Formula	Symmetry	Case	Theory	Remark	WF [eV]
MnRuP2	P21/m	(001) surface plane, film thickness 18.0 Å	GGA-PBEsol	doubtful	5.15
MgTaN2	P4/mmm	(110) surface plane, film thickness 10.9 Å	r²SCAN	doubtful	2.55
TiPS3	R-3	2D form, layer number N = 1	PBE+D3(BJ)	-	4.24
In3AuSn	Cm	(010) surface plane, film thickness 5.2 Å	GGA-PBEsol	-	4.23